Calculated properties

| Formula | Space group | Functional | Remark | net magnetic moment μ [μB/atom] |
|---|---|---|---|---|
| Hf8Cu5Pb2 | P4/mmm | r²SCAN | - | 0.00 |
| Zn8Ge6IrTaO24 | P-1 | r2SCANh | - | 0.00 |
| AlTi3O8 | P-1 | r2SCAN+U | the magnetic order is undecided | 0.08 |
| LiCs3Ge4O10 | P-421m | HSE | - | 0.00 |
| LaPdSb | P63mc | r²SCAN | - | 0.00 |
| α′-Ga2S3 | Cc | r2SCAN+rVV10 | - | 0.00 |
| Ga2BeGeN4 | Pmn21 | r²SCAN | - | 0.00 |
| Mo6ThSe6S2 | R-3 | r2SCAN+rVV10 | - | 0.00 |
| GaCu2CoSb2 | I212121 | r2SCAN+rVV10 | - | 0.00 |
| Ti4Cu2O9 | C2/m | r2SCAN+U | - | 0.00 |
| MgB2C2 | Pnma | r²SCAN | - | 0.00 |
| CuSeO4 | P-1 | r²SCAN | - | 0.00 |